| crystal | symmetry | case | theory | remark | result | experiment |
|---|---|---|---|---|---|---|
| 6-layer stack of InSe in AbbA BccB AbbA BccB AbbA BccB stacking | - | stacking order: bottom → top, anions: uppercase | optB86b-vdW | not checked against measurements | valence band maximum relative to the vacuum above -5.532 eV; conduction band minimum relative to the vacuum above -4.990 eV | - |
| OH-terminated amorphous Al2O3 (7.2 OH nm⁻²) | - | reaction C5H10F3OSi* + H* → C5H11F3OSi at a full inhibitor layer of (dimethylamino)dimethyl(3,3,3-trifluoropropyl)silane (bound by SiMe2(C2H4CF3)(NMe2) + H* → SiC5H10F3* + C2H7N; 1.8 per nm²), in-plane cell area 1.11 nm² | r²SCAN+rVV10 | one patch of a glass that a learned potential made; the slab has a lower form | Bader charge of the reacting Al atom at the transition state 2.58 e; Bader charge of the reacting H atom at the transition state 0.62 e | - |
| CHCHCHCHCC adsorbed on Cu(111) | - | - | r²SCAN+rVV10//rev-vdW-DF2 | the same calculation in rev-vdW-DF2 missed its lab check | formation energy (against CH4(g) and H2(g)) 9.64 eV | - |
| Si | Fd-3m | cleavage through a sheet of Pb on Si sites in the (111) plane, 1.95 Pb per nm² or 1 per 4 primitive cells of the plane, neutral cell, cut between atomic planes 2.36 Å apart, with Pb on the relaxed surface after cleaving | r2SCAN | may depend on the slab's thickness; on a k-mesh that may miss the band edges | calculated band gap of the slab (with its surface states) 0.28 eV | - |
| N,N'-diisopropylacetamidine adsorbed on α-cristobalite SiO2(101) with 4.9 single silanols per nm² | - | molecular adsorption, coverage 0.61 nm⁻² | r²SCAN+rVV10 | - | shortest hydrogen bond (O-H···N, from the surface's H to the acceptor) 1.61 Å; largest change in C-N bond length on adsorption 0.025 Å | - |
| a-InGaZnO (In:Ga:Zn = 1:3:2) | - | O atom (bonded to 1 In and 2 Ga; 2.70 Å from the defect) at interstitial H (charge -1; as H on metal; nearest metals Zn at 1.8 Å, In at 1.8 Å, Ga at 2.6 Å, Zn at 2.9 Å and Zn at 3.0 Å) | LAK on r²SCAN geometries | such values missed their lab check; a learned potential made the glass; usually not the lowest form at this charge | quadrupole coupling C_Q of ¹⁷O 5.34 MHz | - |
| bare Ru(0001) surface | - | reaction HfCp(NMe2)3 → Hf(C5H5)(NMe2)2* + NMe2* (HfCp(NMe2)3 = (cyclopentadienyl)tris(dimethylamido)hafnium) at a full inhibitor layer of benzaldehyde (bound by benzaldehyde → C7H5O* + ½ H2; 2.5 per nm²), less one molecule per cell,, 1.57 nm² slab cell, gas phase at 10 Pa | transition-state theory on optB88-vdW//r²SCAN+rVV10 | not checked against measurements; the product can fall back, so it assumes a further step that takes 1 s; with estimated vibrations | log10 of the net rate per site in s⁻¹, ignoring competing reactions (150 °C) -22.7; log10 of the net rate per site in s⁻¹, ignoring competing reactions (250 °C) -22.3; log10 of the net rate per site in s⁻¹, ignoring competing reactions (350 °C) -22.0 | - |
| β-ZrF4(100) with one additional formula unit of ZrF4 | - | reaction Zr(C2H5)* + F* + Zn(C2H5)2(g) → Zr(C2H5)2* + ZnF(C2H5)(g) at the added Zr atom (originally bonded to 6 F), 1.54 nm² slab cell | rev-vdW-DF2//r²SCAN+rVV10 | not checked against measurements | reaction energy of the ligand's uptake 1.02 eV | - |
| a-InGaZnO (In:Ga:Zn = 1:4:1) | - | H atom (neighbours Ga at 1.83 Å (which has 4 O); nearest O at 2.64 and 2.74 Å; H at 0.908 Å) at an O vacancy holding two H (charge +1; as H2; the missing O was bonded to 1 In and 2 Ga; nearest metals Ga at 2.1 Å, In at 2.5 Å, Ga at 2.6 Å, Ga at 2.9 Å and Ga at 3.4 Å) | r2SCAN | a learned potential made the glass; this form is never the stable one in HSE06 | net s spin on the atom (in its PAW sphere) 0.031 electrons | - |
| amorphous InGaZnO4 of low density (5.53 g/cm³) | - | H atom (neighbours Ga at 1.59 Å (which has 3 O), Zn at 1.93 Å (2 O); nearest O at 2.77 and 2.80 Å) at an O vacancy holding one H (charge -1; as H on metal; the missing O was bonded to 1 Ga and 2 Zn; nearest metals Ga at 1.8 Å, Zn at 2.1 Å, Zn at 2.6 Å, In at 2.9 Å and Ga at 3.1 Å) | LAK on r²SCAN geometries | such values missed their lab check, which had only other elements; a learned potential made the glass; the structure isn't a minimum in HSE06; it may ionize in a larger cell; metals trap two of the electrons, and in HSE06 such forms are almost never as stable as charge +1; includes a lasting rearrangement of the glass | quadrupole coupling C_Q of ²H 0.070 MHz; field-gradient asymmetry η 0.27 | - |
| native copper oxide modeled as Cu2O(100) with 5.6 bridging OH nm⁻² | - | reaction O-H* + Ru(tmm)(CO)3 → O-Ru(CO)3(tmm·H)* (Ru(tmm)(CO)3 = tricarbonyl(trimethylenemethane)ruthenium) at a full inhibitor layer of aniline (bound by aniline + OH* → C6H6N* + H2O; 4.2 per nm²), less one molecule per cell,, 1.43 nm² slab cell, gas phase at 10 Pa | transition-state theory on optB88-vdW//r²SCAN+rVV10 | not checked against measurements; from a constrained structure, not a true saddle; the product can fall back, so it assumes a further step that takes 1 s; with estimated vibrations | log10 of the net rate per site in s⁻¹, ignoring competing reactions (150 °C) -18.5; log10 of the net rate per site in s⁻¹, ignoring competing reactions (250 °C) -17.6; log10 of the net rate per site in s⁻¹, ignoring competing reactions (350 °C) -17.0 | - |
| charge-compensated Sb-doped tetragonal ZrO2 (P42/nmc) with Sb on 6.25% of cation sites and vacancies on 1.56% of O sites | - | 0 GPa, Zr30Sb2O63 quasirandom supercell, single configuration | r²SCAN+rVV10 | not checked against measurements | shortest edge of the pseudocubic cell 5.097 Å; middle edge of the pseudocubic cell 5.109 Å; longest edge of the pseudocubic cell 5.226 Å | - |
| AsH3 adsorbed on hydroxylated rutile SnO2(110), with 4.7 terminal OH and 4.7 bridging OH per nm² | - | coverage 0.78 per nm², reacted: split into AsH2 (on O) and H (on O), 1 As-H bond opened | RPBE-D3//r²SCAN+rVV10 | not checked against measurements; electrons probably enter the slab's conduction band, so it's sensitive to the cell and method; depends on the slab's thickness; other products may be lower | reactive adsorption energy from the gas (negative if exothermic) 0.02 eV | - |
| gas-phase dissociative electron attachment e⁻ + ZnMe(hfac) → ZnMe + hfac⁻ | - | hfac: hexafluoroacetylacetonato | r²SCAN-D4//ωB97X-D3(BJ) | not checked against measurements | thermochemical threshold energy at 0 K 0.38 eV | - |
| TiCl4 adsorbed on GaN(0001), with H on three in four of the top Ga atoms | - | molecular adsorption, coverage 0.95 nm⁻² | HSE06-D3//r²SCAN+rVV10 | not checked against measurements; the slab has an unscreened polarization field; a bond of the surface opens | adsorption energy (negative if bound) -2.19 eV | - |
| freestanding (110)-oriented HfO2 thin film 12 cation layers thick, cut from the ferroelectric orthorhombic Pca2_1 phase | - | polar axis ∥ c, adsorbate-free | r²SCAN+rVV10 | not checked against measurements | surface energy (mean of both faces) 2.08 J/m2; energy relative to the bulk monoclinic (P21/c) phase 439.0 meV per cation; energy of the crystal that it was cut from relative to the bulk monoclinic (P21/c) phase 44.8 meV per cation; magnitude of the difference between its faces' vacuum levels 0.01 eV | - |
| gaseous Li(dmap) | - | dmap: 1-dimethylamino-2-propoxo | PBE0-D3(BJ) | - | dipole moment 5.51 D; HOMO energy -5.41 eV; calculated HOMO-LUMO gap 4.78 eV; zero-point energy 452.7 kJ/mol; standard entropy at 298 K 387 J/(mol K); harmonic wavenumber of the strongest infrared band 2826 cm-1 | - |
| D022 tantalum trialuminide | - | - | optB88-vdW//rev-vdW-DF2 in VASP | - | formation energy -0.32 eV/atom | formation enthalpy = -95.3 kJ/mol (298 K, Knudsen effusion mass spectrometry) |
| gamma''-NbNi3 | I4/mmm | r2SCAN structure | LAK + Boltzmann transport with a constant mean free path | not checked against measurements | transverse orbital magnetoresistance Δρ/ρ (averaged over three axes, with field times mean free path at 100 T nm) 0.18 %; transverse orbital magnetoresistance Δρ/ρ (averaged over three axes, with field times mean free path at 1000 T nm) 13 %; longitudinal orbital magnetoresistance Δρ/ρ (averaged over three axes, with field times mean free path at 100 T nm) 0.16 %; longitudinal orbital magnetoresistance Δρ/ρ (averaged over three axes, with field times mean free path at 1000 T nm) 11 % | - |
| monoclinic As2Se3 | P21/c | Sn on Se's site, on the 4e site with 2 As neighbours at a mean 2.41 Å | DD-RSH-CAM | - | distance from the Sn atom to its nearest neighbour, Se (charge +2) 2.78 Å; displacement of the Sn atom from the lattice site (charge +2) 1.70 Å; distance from the Sn atom to its nearest neighbour, As (charge 0) 2.78 Å; displacement of the Sn atom from the lattice site (charge 0) 0.69 Å; distance from the Sn atom to its nearest neighbour, As (charge -1) 2.74 Å; displacement of the Sn atom from the lattice site (charge -1) 0.24 Å | - |
| ruthenium aluminide (RuAl) | Pm-3m | (301) surface, unreconstructed, vicinal to Al-ended (100), lowest-energy edge termination in PBEsol at midway chemical potentials, whose least coordinated atom is Al with 6 neighbours, with 0.5 more Al atoms per period than the crystal and its terraces would have | RPBE on rescaled PBEsol geometries | not checked against measurements | work function 3.71 eV | - |
| AlH(CH3)2Br(ads) + TiBr3(ads) → Ti(CH3)Br3(ads) + AlH(CH3)Br(ads) on Al-terminated γ-TiAl(110) | - | - | harmonic transition-state theory on optB88-vdW//rev-vdW-DF2 | the same calculation in rev-vdW-DF2 missed its lab check on barriers; a bond is so stretched that an adsorbate may be little more than its pieces; the path may rise further; the barrier may be far too high, as the path may not begin at the reactant's lowest pose; only an estimate, as no saddle converged | log10 of the forward rate constant in s⁻¹ (200 °C, per site at unit coverages) 7.5; log10 of the forward rate constant in s⁻¹ (300 °C, per site at unit coverages) 8.2; log10 of the forward rate constant in s⁻¹ (400 °C, per site at unit coverages) 8.7 | - |
| molybdenum (Mo) | Im-3m | freestanding 0.73 nm thick membrane with (111) surface orientation, made, 8-atomic-layer slab, ordered H adsorption on the top side at a coverage of 5.8 × 10¹⁴ atoms/cm² | RPBE on rescaled r²SCAN geometries | - | density of states at the Fermi level (per atom of the conductor) 0.816 states/(eV atom) | - |
| N interstitial solute at the Sigma 5 (210) symmetric tilt grain boundary with tilt axis [001] in CsCl-type NiAl | - | one impurity atom per 0.73 nm² | r2SCAN | not checked against measurements; the host has moments that may be an artifact | Rice-Wang change in the work of separation per solute atom (negative if embrittling) (solute at its most stable site on either fracture surface) -0.58 eV; change in the work of separation per area (solute at its most stable site on either fracture surface) -0.13 J/m²; free-surface segregation energy from an interstitial site in bulk NiAl (negative if bound) (solute at its most stable site on either fracture surface) -2.34 eV | - |
| the gas-phase dissociative ionization e⁻ + ZnH(SiMe3) → ZnH⁺ + SiMe3 + 2 e⁻ | - | - | B2GP-PLYP-D3(BJ)//ωB97X-D3(BJ) | not checked against measurements | thermochemical threshold energy at 0 K 10.72 eV | - |
| electron-attachment-induced fragmentation of vapor-phase MoHF2 into MoHF⁻ and neutral F | - | - | PBE0-D3(BJ)//ωB97X-D3(BJ) | not checked against measurements | thermochemical threshold energy at 0 K 3.97 eV | - |
| gas-phase dissociative electron attachment e⁻ + MoCp2Br → MoCp2 + Br⁻ | - | - | B2GP-PLYP-D3(BJ)//ωB97X-D3(BJ) | not checked against measurements | thermochemical threshold energy at 0 K -0.08 eV | - |
| electron-attachment-induced fragmentation of vapor-phase MoO2I2 into MoO2I⁻ and neutral I | - | - | ωB97M-V//ωB97X-D3(BJ) | not checked against measurements; unsure, as CCSD(T) disagrees | thermochemical threshold energy at 0 K -0.15 eV | - |
| elementary step Al(CH3CH(CH2)CH3)Cl2* ⟶ AlCl2* + CH3CH(CH2)CH3* on Al/Rh-terminated RhAl(110) | - | - | harmonic transition-state theory on RPBE//rev-vdW-DF2 | an earlier saddle may be higher | log10 of the forward rate constant in s⁻¹ (200 °C) 8.5; log10 of the forward rate constant in s⁻¹ (300 °C) 9.2; log10 of the forward rate constant in s⁻¹ (400 °C) 9.7; log10 of the backward rate constant in s⁻¹ (300 °C, per site at unit coverages) 8.6; log10 of the reaction probability per collision from the gas (300 °C) -3.6 | - |
| isolated neutral Zn–Au atom pair | - | lowest state found, referenced to the free atoms | scalar-relativistic Hartree-Fock | not checked against measurements | interaction energy (1.4 Å apart) 32.17 eV; interaction energy (1.5 Å apart) 20.43 eV; interaction energy (1.6 Å apart) 12.85 eV; interaction energy (1.8 Å apart) 4.754 eV; interaction energy (2 Å apart) 1.405 eV; interaction energy (2.2 Å apart) 0.103 eV | - |
| homogeneous gas reaction MoCl4 + CH3 → MoCl3 + CH3Cl (abstraction route) | - | - | ωB97X-D3(BJ) | - | activation entropy at 298 K and 1 bar (from separated reactants, quartet path) -116.0 J/(mol K); zero-point contribution to the activation enthalpy (from separated reactants, quartet path) 10.4 kJ/mol | - |
| *HCHO → *HCO + *H on C54-TiSi2(111) (Si-terminated) | - | - | RPBE//rev-vdW-DF2 | - | activation barrier from the adsorbed reactant 1.05 eV; energy of the transition state relative to the gas-phase reactant 0.24 eV | - |